Li2Mn2GaTe5 (space group C2) by r2SCAN meta-GGA → ΔH$_f$ -0.65 eV per atom
RaBaHf$_2$O$_6$ (space group Fm$\bar{3}$m, #225) by PBEsol, harmonic → softest optical mode frequency at q = 0 in GGA-PBEsol (negative if unstable) 79 1/cm, highest zone-centre vibrational frequency in PBEsol neglecting LO–TO splitting 793 1/cm, minimum phonon wavenumber over wave vectors that double the unit cell (DFT-PBEsol, negative when imaginary) 74 1/cm, PBEsol minimum phonon frequency ω$_{min}$ (negative if imaginary, otherwise set to 0) 0 1/cm, upper edge of the PBEsol phonon spectrum 793 1/cm, centroid of the PBEsol phonon density of states 271 1/cm
vanadium dioxide (space group Pbca, #61) by HSE06 hybrid DFT → theoretical smallest direct gap 1.89 eV, ρ$_{calc}$ 4.53 g/cc [experiment: VO2 (P21/c): density = 4.65 g/cm³]
Cu2Ta4O11 (space group P1), no spin by DFT (PBE) → mean atomic volume 12.7 Å3/atom
Cs$_4$Rb$_2$Np$_2$O$_9$ (space group Cmmm, #65) by r2SCAN meta-GGA → theoretical VBM–CBM gap 1.45 eV
ZrV$_4$As$_2$ (space group P4$_2$/mnm, #136), double counting: fixed, kelvin: 600 by PBEsol+DMFT at 600 K with a fixed double counting → magnetic-ion PDOS normalized to the total DOS at the poorer DMFT gap edge (0 when the gap is absent or determined by a wide band) 0.0 %
Sr2GaSbO6 (space group C2/m) by r2SCAN meta-GGA → ΔH$_f$ -2.47 eV per atom
Y$_2$ZnTl (space group Fm$\bar{3}$m, #225) by a calculation of the electrons' pair interaction (RPA screening on LDA's bands) → screened Coulomb interaction parameter μ 0.43
Ni$_2$ScMoO$_6$ (space group P1, #1) by r2SCAN+U → maximum magnetic moment on an individual atom 1.67 μ_B, J$_s$ 0.11 T, energy of the lowest non-ferromagnetic order relative to the ferromagnetic state -27.2 meV per magnetic atom
Ge$_5$As$_2$S$_5$ (space group P3m1, #156) by DFT (PBE) → mean atomic volume 21.7 Å3/atom
PtAuF$_6$ (space group C2/c, #15) by r2SCAN meta-GGA → maximum magnetic moment on an individual atom 0.54 μ_B, J$_s$ 0.00 T, energy of the lowest non-ferromagnetic order relative to the ferromagnetic state -19 meV per magnetic atom
Li$_2$Mg$_2$Mn$_3$As$_4$ (space group I$\bar{4}$2m, #121), double counting: following, kelvin: 600 by PBEsol+DMFT at 600 K, paramagnetic → theoretical paramagnetic-phase band gap from dynamical mean-field theory 1.5 eV, largest screened local moment along one axis from paramagnetic DMFT 4.7 μ_B, largest single-axis instantaneous local moment from dynamical mean-field theory 4.74 μ_B
V$_2$ClF$_5$ (space group Imm2, #44) by a test of r2SCAN's magnetic order (no splitting calculated) → average altermagnetic splitting ⟨ΔE⟩ from HSE06 0.000 eV
RbKCl (space group R3m, #160) by r2SCAN+rVV10 → mean atomic volume 47.7 Å3/atom
LiGaSi$_2$N$_4$ (space group I$\bar{4}$, #82) by HSE06 hybrid DFT → theoretical VBM–CBM gap 4.57 eV
Al5Hf3O9N3 (space group I213) by HSE06 hybrid DFT → theoretical VBM–CBM gap 2.71 eV